AgCu19 (P-1), neutral Cu vacancy (site 9 of 10), 40-atom cell, Ag-rich
functional: DFT-r2SCAN
defect formation energy: 1.20 eV

cubic Ra₂CuPoO₆ (Fm3̄m, #225), V_Cu (q = 0) center, 40-atom cell, from the pure elements
functional: DFT-r2SCAN
remark: doubtful
defect formation energy: 3.43 eV

monoclinic ordered Mg₀.₅Cd₀.₂₅Zn₀.₂₅O (Cm, #8), Cd_Zn (q = 0) center, 32-atom cell, from the pure elements
functional: DFT-PBEsol
defect formation energy: 1.11 eV

trigonal ordered PtS₀.₈Se₀.₆Te₀.₆ (P3m1, #156), Se_Pt (q = 0) center (site 1 of 5), 45-atom cell, from the pure elements
functional: r2SCAN+D3(BJ)
defect formation energy: 1.98 eV

triclinic Na₂SVO₄F₃ (P1̄, #2), Vac_O (q = 0) center (site 4 of 4), 44-atom cell, from the pure elements
functional: DFT-r2SCAN
defect formation energy: 2.83 eV

orthorhombic Nb₃Mo₁₃ (Amm2, #38), Cᵢ (q = 0) center, 32-atom cell, Mo-rich
functional: DFT-HSE06
remark: doubtful: it includes the strain energy of another functional's geometry
defect formation energy: 0.91 eV

monoclinic BaMgAu₂Zn₂ (C2/m, #12), V_Zn (q = 0) center, 24-atom cell, from the pure elements
functional: DFT-r2SCAN
defect formation energy: 0.86 eV

trigonal VWN₂ (P3m1, #156), Vac_W (q = 0) center (site 3 of 3), 48-atom cell, from the pure elements
functional: PET-OMat-S (machine-learned potential)
defect formation energy: -0.43 eV

cubic NbCo₂Cu (Fm3̄m, #225), Co_Nb (q = 0) center, 32-atom cell, from the pure elements
functional: DFT-r2SCAN
remark: doubtful
defect formation energy: 0.45 eV

orthorhombic YCu₄Ga (Cmmm, #65), Ga_Cu (q = 0) center (8-fold site), 36-atom cell, from the pure elements
functional: PET-OMat-S (machine-learned potential)
defect formation energy: -0.39 eV

monoclinic InCrGaF₆ (C2, #5), Hᵢ (q = 0) center, 27-atom cell, from the pure elements
functional: DFT-r2SCAN
defect formation energy: 0.36 eV

rhombohedral SrAsH (R3m, #160), V_Sr (q = 0) center, 36-atom cell, from the pure elements
functional: DFT-r2SCAN
defect formation energy: 5.35 eV

trigonal ordered SnS₁.₅Te₀.₅ (P3m1, #156), V_Te (q = 0) center, 24-atom cell, from the pure elements
functional: DFT (LDA)
defect formation energy: 0.43 eV

rhombohedral La₆ZrO₁₂ (R3̄, #148), V_O (q = 0) center (next to 4 La), 38-atom cell, from the pure elements
functional: DFT (LDA)
remark: doubtful: it includes the strain energy of another functional's geometry
defect formation energy: 0.10 eV

Pt2NiGe4 (R-3m), neutral Ge vacancy (6-fold site), 28-atom cell, from the pure elements
functional: DFT-r2SCAN
defect formation energy: 1.57 eV

cubic PdCu₄Sb (F4̄3m, #216), Sb_Cu (q = 0) center, 24-atom cell, from the pure elements
functional: DFT-PBEsol
defect formation energy: 0.38 eV

monoclinic Ta₂Nb₄As₃P₃ (Cm, #8), V_Nb (q = 0) center (site 4 of 4), 36-atom cell, from the pure elements
functional: DFT-r2SCAN
defect formation energy: 4.11 eV

PtPd5 (C2/m), neutral H interstitial, 36-atom cell, Pt-rich
functional: DFT-r2SCAN
defect formation energy: 0.04 eV

hexagonal Cr₂RhN (P6̄m2, #187), N_Cr (q = 0) center, 36-atom cell, from the pure elements
functional: DFT-r2SCAN
defect formation energy: 3.12 eV

monoclinic ordered ZnS₀.₅Se₀.₅ (Pm, #6), V_S (q = 0) center (site 2 of 4), 32-atom cell, from the pure elements
functional: DFT (LDA)
remark: doubtful: it includes the strain energy of another functional's geometry
defect formation energy: 4.36 eV

triclinic Sr₂AlGeAs (P1̄, #2), Ge_Al (q = 0) center, 30-atom cell, from the pure elements
functional: PET-MAD-S 1.6 (machine-learned potential)
defect formation energy: 0.40 eV

monoclinic Mg₃CdZn₃O₇ (Cm, #8), V_Zn (q = 0) center (site 3 of 3), 28-atom cell, from the pure elements
functional: DFT-PBEsol
defect formation energy: 5.99 eV

tetragonal HfZr₆In (P4/mmm, #123), Inᵢ (q = 0) center, 32-atom cell, from the pure elements
functional: DFT-r2SCAN
defect formation energy: 2.24 eV

hexagonal Sr₂NiCuSb₂ (P6̄m2, #187), V_Sb (q = 0) center (next to 3 Cu), 24-atom cell, from the pure elements
functional: DFT-r2SCAN
remark: doubtful
defect formation energy: 3.52 eV

Ta4Al2CN (P-3m1), neutral N interstitial, 32-atom cell, from the pure elements
functional: DFT-r2SCAN
defect formation energy: -1.39 eV

monoclinic Co₃Ni₄Al₇ (Pm, #6), Co_Ni (q = 0) center (site 1 of 4), 28-atom cell, from the pure elements
functional: DFT-PBEsol
defect formation energy: 0.17 eV

monoclinic Ti₃VGeSi₇ (P2, #3), Vac_Ti (q = 0) center (next to 2 Ge, 8 Si and 4 Ti), 36-atom cell, from the pure elements
functional: DFT-r2SCAN
defect formation energy: 3.94 eV

triclinic In₆GaSb₇ (P1, #1), Liᵢ (q = 0) center, 28-atom cell, from the pure elements
functional: PET-MAD-S 1.6 (machine-learned potential)
defect formation energy: -0.76 eV

hexagonal In₂Se (diindium selenide) (P6₃/mmc, #194), V_In (q = 0) center, 24-atom cell, In-rich
functional: PET-OMAD-S (machine-learned potential)
defect formation energy: 0.05 eV

Pb4S3Te (Amm2), neutral Pb vacancy (site 1 of 3), 32-atom cell, from the pure elements
functional: AM05
remark: doubtful: it includes the strain energy of another functional's geometry
defect formation energy: 2.21 eV

rhombohedral Pd₂Sn₄Sb (R3̄m, #166), Sn_Sb (q = 0) center, 28-atom cell, from the pure elements
functional: OFR2
remark: doubtful: it includes the strain energy of another functional's geometry
defect formation energy: -0.12 eV

C15 ZrCo2 (Fd-3m), neutral Co vacancy, 24-atom cell, Co-rich
functional: WC
remark: doubtful: it includes the strain energy of another functional's geometry
defect formation energy: 2.54 eV